DFT results

r2SCAN+rVV10 gives an F atom (in F4W; bonded to W, and to Hf of the surface; F-W 2.25 Å, F-surface Hf 2.06 Å) of the adsorbed product of the step WF5* → WF4* + F* (earlier: WF6 dissociates at its bond to F) on clean (-111)-oriented monoclinic HfO2 surface (adsorbed at a surface density of 0.76 × 10¹⁴ per cm²) (remark: the product may have lower forms) a height relative to the topmost heavy atom of the surface before adsorption of 0.7 Å.